## InYAl4N6 (Cm)
MACE-MPA-0 (machine-learned potential) results
volume: 12.6 Å³/atom

## TiGeSi (No. 43), +0.8% (001) biaxial strain
PBE results
volume: 15.4 Å³/atom